First-principles data

Formula	Method	Remark	Dielectric constant κ (static)
amorphous B45Si30Y25 oxide	DFT-r2SCAN	a learned potential made the glass	6.63
melt-quenched amorphous Sb-S-Te (32 at.% S and 28 at.% Te, balance Sb)	DFT-r2SCAN	a learned potential made the glass	33.4
amorphous Si52Al48 oxide	DFT-r2SCAN	a learned potential made the glass	5.67
melt-quenched amorphous Si₀.₅₈₅N₀.₄₁₅:H (35 at.% H, mass density 2.561 g cm⁻³)	DFT-r2SCAN	a learned potential made the glass	9.96